We ran DFT (r2SCAN) on interstitial helium at an a-type threading edge dislocation (TED) in SiC (space group P63mc) (4H polytype, b = 1/3⟨11-20⟩, line direction [0001], slip plane (1-100), lowest-energy core found, defect spacing 10.1 Å along the line) and found that its distance between helium and its closest atom in the bulk, charge 0 is 2.01 angstrom, its Löwdin partial charge of He in the bulk for the 0 charge state is 0.11 e and its relaxation volume in the bulk, charge state 0 is 3.5 Å3.